Calculated properties

## silicon at the [1-10] tilt Σ3 (111) symmetric coincidence-site-lattice grain boundary in BCC Ta, one impurity atom per 0.76 nm²
r2SCAN results
remark: this method missed its lab check
segregation energy from a substitutional site in bulk Ta (negative if bound) (most stable site): -1.71 eV